## CoLa2NPd in P4/mmm
r2SCAN results
volume: 19.8 A^3/atom